TASK on r2SCAN geometries gives ZnSe (F-43m) with P on 3.12% of the Se sites (6.9×10²⁰ cm⁻³) (periodic array of neutral dopants, at the undoped r2SCAN lattice, no spin-orbit coupling) (remark: the same calculation in HSE06 missed its lab check) a computed E_g(doped) − E_g(undoped), taken between host-like band edges of -0.056 eV.